Simulation summary

Ba2ZnAl7 [P-4m2] was studied in DFT-r2SCAN, where its number of 5p electrons per barium atom in filled states equals 5.9, its E_F-referenced center of mass of the occupied Ba 5p partial DOS equals -13.43 eV, its number of 3d electrons per zinc atom in filled states equals 10, its E_F-referenced center of mass of the occupied Zn 3d partial DOS equals -7.32 eV, its number of 3p electrons per aluminum atom in filled states equals 2.5 and its E_F-referenced center of mass of the occupied Al 3p partial DOS equals -2.71 eV. Within DFT-r2SCAN, Hf2Nb2Ru [I4/mmm] is found to have a number of 5d electrons per hafnium atom in filled states of 2.9, an E_F-referenced center of mass of the occupied Hf 5d partial DOS of -2.08 eV, a number of 4d electrons per niobium atom in filled states of 4.3, an E_F-referenced center of mass of the occupied Nb 4d partial DOS of -1.56 eV, a number of 4d electrons per ruthenium atom in filled states of 7.4 and an E_F-referenced center of mass of the occupied Ru 4d partial DOS of -2.50 eV. Within r2SCAN+rVV10, Y6FeBi2 [P-62m] is found to have a number of 4d electrons per yttrium atom in filled states of 2.1, an E_F-referenced center of mass of the occupied Y 4d partial DOS of -1.67 eV, a number of 3d electrons per iron atom in filled states of 6.6, an E_F-referenced center of mass of the occupied Fe 3d partial DOS of -2.70 eV, a number of 6s electrons per bismuth atom in filled states of 1.6 and an E_F-referenced center of mass of the occupied Bi 6s partial DOS of -11.48 eV. TlIn2PuCl6 [P21/c] was studied in r2SCAN+U, where its number of 6d electrons per plutonium atom in filled states equals 1.8, its number of 5f electrons per plutonium atom in filled states equals 5.2, its DOS-weighted average of E − E_VBM over occupied Pu 5f states equals -0.65 eV, its number of 3p electrons per chlorine atom in filled states equals 5.4 and its DOS-weighted average of E − E_VBM over occupied Cl 3p states equals -2.87 eV. Within r2SCAN+U+rVV10, CsPbMn2Cl8 [P-3] is found to have a number of 5p electrons per cesium atom in filled states of 6.0, a DOS-weighted average of E − E_VBM over occupied Cs 5p states of -6.36 eV, a number of 6s electrons per lead atom in filled states of 1.8, a DOS-weighted average of E − E_VBM over occupied Pb 6s states of -6.50 eV, a number of 6p electrons per lead atom in filled states of 1.4 and a number of 3d electrons per manganese atom in filled states of 5.2. Y2MgIr3Ge4 [P-4m2] was studied in DFT-r2SCAN, where its number of 4p electrons per germanium atom in filled states equals 3.0 and its E_F-referenced center of mass of the occupied Ge 4p partial DOS equals -3.74 eV. Within DFT-r2SCAN, CeRu4Sn6 [I-42m] is found to have a number of 5s electrons per tin atom in filled states of 1.4, an E_F-referenced center of mass of the occupied Sn 5s partial DOS of -7.30 eV, a number of 5p electrons per tin atom in filled states of 2.4 and an E_F-referenced center of mass of the occupied Sn 5p partial DOS of -2.80 eV. Ti8NiAu3 [P4/mmm] was studied in DFT-r2SCAN, where its number of 3d electrons per titanium atom in filled states equals 2.9, its E_F-referenced center of mass of the occupied Ti 3d partial DOS equals -1.49 eV, its number of 3d electrons per nickel atom in filled states equals 8.8, its E_F-referenced center of mass of the occupied Ni 3d partial DOS equals -2.60 eV, its number of 5d electrons per gold atom in filled states equals 9.6 and its E_F-referenced center of mass of the occupied Au 5d partial DOS equals -5.38 eV. NpNiSn [Pnma] was studied in DFT-r2SCAN, where its number of 6d electrons per neptunium atom in filled states equals 2.6, its E_F-referenced center of mass of the occupied Np 6d partial DOS equals -2.55 eV, its number of 5f electrons per neptunium atom in filled states equals 4.1, its E_F-referenced center of mass of the occupied Np 5f partial DOS equals -0.98 eV, its number of 3d electrons per nickel atom in filled states equals 8.9 and its E_F-referenced center of mass of the occupied Ni 3d partial DOS equals -1.82 eV. Within DFT-r2SCAN, Zr4FeCoP2 [Pm] is found to have a number of 4d electrons per zirconium atom in filled states of 3.1, an E_F-referenced center of mass of the occupied Zr 4d partial DOS of -2.08 eV, a number of 3d electrons per iron atom in filled states of 6.8, an E_F-referenced center of mass of the occupied Fe 3d partial DOS of -2.31 eV, a number of 3d electrons per cobalt atom in filled states of 7.9 and an E_F-referenced center of mass of the occupied Co 3d partial DOS of -1.77 eV. CaCuAu3 [I4mm] was studied in DFT-r2SCAN, where its number of 3d electrons per copper atom in filled states equals 9.8, its E_F-referenced center of mass of the occupied Cu 3d partial DOS equals -2.83 eV, its number of 5d electrons per gold atom in filled states equals 9.8 and its E_F-referenced center of mass of the occupied Au 5d partial DOS equals -4.73 eV. Ba2NdRuO6 [Fm-3m] was studied in DFT-r2SCAN, where its number of 2p electrons per oxygen atom in filled states equals 5.0 and its DOS-weighted average of E − E_VBM over occupied O 2p states equals -2.46 eV. Within DFT-r2SCAN, NdCoGe3 [I4mm] is found to have a number of 5d electrons per neodymium atom in filled states of 2.3, an E_F-referenced center of mass of the occupied Nd 5d partial DOS of -3.26 eV, a number of 3d electrons per cobalt atom in filled states of 8.0, an E_F-referenced center of mass of the occupied Co 3d partial DOS of -1.98 eV, a number of 4s electrons per germanium atom in filled states of 1.4 and an E_F-referenced center of mass of the occupied Ge 4s partial DOS of -8.75 eV. Within DFT-r2SCAN, SrLa2SnN4 [Cmcm] is found to have a number of 5p electrons per tin atom in filled states of 1.2, a DOS-weighted average of E − E_VBM over occupied Sn 5p states of -3.38 eV, a number of 2p electrons per nitrogen atom in filled states of 4.2 and a DOS-weighted average of E − E_VBM over occupied N 2p states of -1.79 eV. Within DFT-r2SCAN, CuSe2 [P63/mmc] is found to have a number of 3d electrons per copper atom in filled states of 9.6, an E_F-referenced center of mass of the occupied Cu 3d partial DOS of -2.79 eV, a number of 4p electrons per selenium atom in filled states of 4.4 and an E_F-referenced center of mass of the occupied Se 4p partial DOS of -3.78 eV. Within DFT-r2SCAN, La3PdCu2In3 [P-62m] is found to have a number of 3d electrons per copper atom in filled states of 9.7, an E_F-referenced center of mass of the occupied Cu 3d partial DOS of -3.23 eV, a number of 5s electrons per indium atom in filled states of 1.1, an E_F-referenced center of mass of the occupied In 5s partial DOS of -5.55 eV, a number of 5p electrons per indium atom in filled states of 2.2 and an E_F-referenced center of mass of the occupied In 5p partial DOS of -2.02 eV. Ta3MnFe2 [Cmmm] was studied in DFT-r2SCAN, where its number of 5d electrons per tantalum atom in filled states equals 4.0, its E_F-referenced center of mass of the occupied Ta 5d partial DOS equals -2.84 eV, its number of 3d electrons per manganese atom in filled states equals 6.0, its E_F-referenced center of mass of the occupied Mn 3d partial DOS equals -1.97 eV, its number of 3d electrons per iron atom in filled states equals 6.9 and its E_F-referenced center of mass of the occupied Fe 3d partial DOS equals -2.17 eV. Within DFT-r2SCAN, NaIF4 [I4/mcm] is found to have a number of 5p electrons per iodine atom in filled states of 3.0, a DOS-weighted average of E − E_VBM over occupied I 5p states of -3.18 eV, a number of 2p electrons per fluorine atom in filled states of 5.5 and a DOS-weighted average of E − E_VBM over occupied F 2p states of -3.81 eV. MgGa12Al7 [R-3] was studied in DFT-r2SCAN, where its number of 4s electrons per gallium atom in filled states equals 1.2, its E_F-referenced center of mass of the occupied Ga 4s partial DOS equals -5.58 eV, its number of 4p electrons per gallium atom in filled states equals 1.9, its E_F-referenced center of mass of the occupied Ga 4p partial DOS equals -3.97 eV, its number of 3p electrons per aluminum atom in filled states equals 2.0 and its E_F-referenced center of mass of the occupied Al 3p partial DOS equals -4.54 eV. C7H4N2O2S2 [P21/c] was studied in r2SCAN+rVV10, where its number of 2p electrons per nitrogen atom in filled states equals 2.7, its DOS-weighted average of E − E_VBM over occupied N 2p states equals -7.21 eV, its number of 3p electrons per sulfur atom in filled states equals 4.0 and its DOS-weighted average of E − E_VBM over occupied S 3p states equals -2.38 eV. C13H8BrNOS [P21] was studied in r2SCAN+rVV10, where its number of 2p electrons per nitrogen atom in filled states equals 3.5, its DOS-weighted average of E − E_VBM over occupied N 2p states equals -3.25 eV, its number of 3p electrons per sulfur atom in filled states equals 2.6, its DOS-weighted average of E − E_VBM over occupied S 3p states equals -5.09 eV, its number of 4p electrons per bromine atom in filled states equals 5.0 and its DOS-weighted average of E − E_VBM over occupied Br 4p states equals -2.33 eV. Within DFT-r2SCAN, Li2Sr4Si4ON8 [P4/mnc] is found to have a number of 3p electrons per silicon atom in filled states of 1.2, a DOS-weighted average of E − E_VBM over occupied Si 3p states of -5.11 eV, a number of 2p electrons per oxygen atom in filled states of 5.4, a DOS-weighted average of E − E_VBM over occupied O 2p states of -2.59 eV, a number of 2p electrons per nitrogen atom in filled states of 4.7 and a DOS-weighted average of E − E_VBM over occupied N 2p states of -2.80 eV. Within DFT-r2SCAN, CuO [P42/mmc] is found to have a number of 3d electrons per copper atom in filled states of 9.2, a DOS-weighted average of E − E_VBM over occupied Cu 3d states of -3.06 eV, a number of 2p electrons per oxygen atom in filled states of 5.1 and a DOS-weighted average of E − E_VBM over occupied O 2p states of -4.61 eV. Cs2SrPa2O7 [I4/mmm] was studied in DFT-r2SCAN, where its number of 2p electrons per oxygen atom in filled states equals 4.8 and its DOS-weighted average of E − E_VBM over occupied O 2p states equals -1.90 eV.